DFT results

N replacing O near the interface of an amorphous HfO₂ layer on amorphous In₃GaZn₂O₈, 6.4 Å from interface 1 in a-In₃GaZn₂O₈, coordinated by 1 Ga, 2 In and 1 Zn
functional: hybrid DFT (HSE06)
remark: one site in one model; one charge is only metastable; the glass itself may hold the carrier; includes a wider rearrangement of the stack; this method missed its lab check; includes rebonding
vertical level above valence band of amorphous In3GaZn2O8 (charge +1 to +2): 0.49 eV
relaxation energy after the vertical transition (charge +1 to +2): 1.93 eV
mass-weighted displacement ΔQ between the charge states (+2/+1): 8.7 amu^½ Å

Al replacing In near the interface of an amorphous Al₂O₃ layer on amorphous In₃GaZn₂O₈, layer: amorphous In₃GaZn₂O₈, distance from interface 1: 2.3 Å, bonded atoms: 5 O
functional: hybrid DFT (HSE06)
remark: one site in one model; a metastable level; the glass itself may hold the carrier; this method missed its lab check; includes rebonding
vertical level above valence band of amorphous In3GaZn2O8 (charge +1 to 0): 2.16 eV
relaxation energy after the vertical transition (charge +1 to 0): 1.27 eV
mass-weighted displacement ΔQ between the charge states (+1/0): 9.1 amu^½ Å